Computed values

CaTlSCl, sheet, two layers, parallel, Tl over Ca; r²SCAN+rVV10 (remark: doubtful); ionization potential (IP): 7.18 eV
PbAt2, sheet; r²SCAN+rVV10; ionization potential (IP): 6.10 eV
gallium selenide, isolated sheet, two layers, parallel, Se over Se; r²SCAN+D4; ionization potential (IP): 5.81 eV
PbZnSeTe, sheet; rVV10 (remark: doubtful); ionization potential (IP): 5.67 eV
SnZnS₂, isolated sheet; r2SCAN meta-GGA (remark: doubtful); ionization potential (IP): 4.22 eV
chromium sulfide chloride, isolated sheet; LAK (remark: doubtful); ionization potential (IP): 7.20 eV
LaFI₂, isolated sheet; r2SCAN meta-GGA; ionization potential (IP): 6.79 eV
SrH₂S₂, isolated sheet; r²SCAN+rVV10; ionization potential (IP): 5.53 eV
LuOBr, sheet, two layers, parallel, Br over Lu; r²SCAN+D4; ionization potential (IP): 7.43 eV
silicon disulfide, isolated sheet, two layers, parallel, S over a deeper S; DFT-LDA; ionization potential (IP): 6.58 eV
Te₂Se, isolated sheet, two layers, turned 180°, Te over Te; HSE12s (remark: doubtful); ionization potential (IP): 5.92 eV
Sb2SSe2, sheet, two layers, turned 180°, Se over Se; HSE06+D3; ionization potential (IP): 5.61 eV
Mg₂Ga₂S₅, isolated sheet, two layers, parallel, S over S; rVV10; ionization potential (IP): 5.69 eV
ZrSeHI, sheet, two layers, parallel, Se over Zr; HSE06+D3 (remark: doubtful); ionization potential (IP): 3.26 eV
Po₂Bi₂S, isolated sheet, two layers, parallel, Po over Bi; MS0; ionization potential (IP): 4.79 eV
Po₃Bi₂, isolated sheet; HSE06+D3; ionization potential (IP): 5.18 eV